Computed values

formula	symmetry	functional	zero-frequency electronic refractive index	ε$_{∞}$	RI at 589 nm	long-wavelength birefringence	birefringence at 589 nm	Abbe number
MnCoTl$_{2}$Cl$_{6}$	P$\bar{1}$, no. 2	r2SCAN+U shifted to the HSE06 gap	1.98	3.92	2.03	0.007	0.008	27